DFT results

hydroxylated α-Al2O3(0001), with 15.3 bridging OH per nm², band of the antisymmetric C-H stretch of CH3 bonded to Si (6 modes per cell) at the reacting site before the step O-SiMe3* + TiCl4 → O-TiCl3* + SiMe3Cl (earlier: SiMe3(NMe2) binds at O-H and loses NMe2 as HNMe2), 1.4 nm² cell by DFT-PBEsol (remark: not checked against measurements; rough, from few k-points) => per-cell infrared absorption intensity summed over x and y in the surface plane 55 km/mol
bare Si(001) slab with the (2×1) reconstruction, band of the wag of GeH2 bonded to two Ge (one mode per cell) at the reacting site after the step Ge2H6(g) → Ge2H5* + H* (at the two atoms of one dimer (bare Ge and bare Ge)), 2.4 nm² cell by DFT-PBEsol (remark: not checked against measurements; the product may have lower forms; rough, from few k-points) => per-cell infrared absorption intensity summed over x and y in the surface plane 490 km/mol
2×1-reconstructed (100) face of germanium with one hydrogen atom chemisorbed on every dimer atom, band of the N-C stretch of CH2 bonded to C and N (mixed with the C-C stretch of CH3 bonded to C; the lower in wavenumber of 2 such; one mode per cell) at the reacting site after the step Ge-H* + Hf(NEtMe)4 → Ge-NEtMe* + HfH(NEtMe)3, 1.3 nm² cell by DFT-PBEsol (remark: not checked against measurements; the product may have lower forms; rough, from few k-points) => per-cell infrared absorption intensity summed over x and y in the surface plane 36 km/mol
(101) surface of α-cristobalite SiO2 with 4.9 Q³ silanols/nm², band of the Mo-C stretch of CH3 bonded to Mo (one mode per cell) at the reacting site after the step O-MoCl4* + AlMe3 → O-MoMeCl3* + AlMe2Cl (earlier: MoCl5 binds at O-H and loses Cl as HCl), 1.6 nm² cell by r²SCAN+rVV10 (remark: not checked against measurements; the product may have lower forms) => infrared band strength per cell for out-of-plane polarisation 11 km/mol
amorphous InGaZnO4 with 6.9 OH per nm², band of the bend of OH bonded to Ga (the higher in wavenumber of 2 such; one mode per cell) at the reacting site before the step O-H* + TiCl4 → O-TiCl3* + HCl, 1.2 nm² cell by r²SCAN+rVV10 (remark: not checked against measurements; one small patch, and a learned potential made the glass) => infrared band strength per cell for out-of-plane polarisation 19 km/mol
bare Ru(0001), band of the umbrella of CH3 bonded to N (one mode per cell) at the reacting site after the step NMe2* → MeN=CH2* + H* (earlier: NMe2 is adsorbed alone), 1.0 nm² cell by r²SCAN+rVV10 (remark: not checked against measurements; the product may have lower forms) => infrared band strength per cell for out-of-plane polarisation 0.0 km/mol
bare (111)-oriented Ir, band of the antisymmetric Pt-C stretch of CH3 bonded to Pt (2 modes per cell) at the reacting site after the step Pt(MeCp)Me3 → C9H15Pt* + H* (Pt(MeCp)Me3 dissociates at a C-H bond of the ring's methyl), 1.0 nm² cell by rev-vdW-DF2 (remark: not checked against measurements; the product may have lower forms) => infrared band strength per cell for out-of-plane polarisation 1.5 km/mol
hydroxylated (-111) surface of monoclinic ZrO2 with 4.5 bridging OH groups per nm², band of the bend of OH bonded to Hf and two Zr (the lower in wavenumber of 2 such; one mode per cell) at the reacting site before the step O-H* + O-HfCl3* → (O)2HfCl2* + HCl (earlier: HfCl4 binds at O-H and loses Cl as HCl), 1.3 nm² cell by DFT-PBEsol (remark: not checked against measurements; rough, from few k-points) => per-cell infrared absorption intensity summed over x and y in the surface plane 190 km/mol
OH-covered monoclinic HfO2(-111) (2.3 terminal OH nm⁻², 2.3 bridging OH nm⁻²), band of the antisymmetric Hf-O stretch of O bonded to three Hf and Mo (one mode per cell) at the reacting site after the step O-MoO2Cl* + H2O → O-MoO2(OH)* + HCl (earlier: MoO2Cl2 binds at O-H and loses Cl as HCl), 1.3 nm² cell by DFT-PBEsol (remark: not checked against measurements; the product may have lower forms; less sure, as it couples to atoms that were held) => infrared band strength per cell for out-of-plane polarisation 1.5 km/mol
bare (110)-oriented Mo, band of the symmetric Mo-N stretch of NH2 bonded to two Mo (one mode per cell) at the reacting site after the step NH3 → NH2* + H* (NH3 dissociates at a bond to H), 1.1 nm² cell by DFT-PBEsol (remark: not checked against measurements; the product may have lower forms) => infrared band strength per cell for out-of-plane polarisation 0.6 km/mol
β-Si3N4(0001) with 6.0 NH2/nm² and 6.0 NH/nm², band of the skeletal bend at CH bonded to two C and Ru (mixed with the antisymmetric Ru-C stretch of CH bonded to two C and Ru; one mode per cell) at the reacting site after the step N-H* + Ru(EtCp)(dmpd) → N-Ru(EtCp)* + Hdmpd (dmpd = 2,4-dimethylpentadienyl), 1.5 nm² cell by DFT-PBEsol (remark: not checked against measurements; the product may have lower forms) => infrared band strength per cell for out-of-plane polarisation 0.7 km/mol